DFT results

transition-state theory on rev-vdW-DF2//r²SCAN+rVV10 run on a-SiO2 (4.1 OH/nm²), reaction O-H* + MoCl5 → O-MoCl4* + HCl at a full inhibitor layer of ethanol (bound by EtOH + OH* → C2H5O* + H2O; 3.4 per nm²), less one molecule per cell,, lateral cell area 1.45 nm², under 10 Pa of gas (remark: not checked against measurements; from a constrained structure, not a true saddle; one patch of a glass that a learned potential made; the slab has a lower form; with estimated vibrations) finished: log10(r_net / s⁻¹) per site at 250 °C, competing reactions neglected = 1.6, log10(r_net / s⁻¹) per site at 400 °C, competing reactions neglected = 1.1, log10(r_net / s⁻¹) per site at 550 °C, competing reactions neglected = 0.9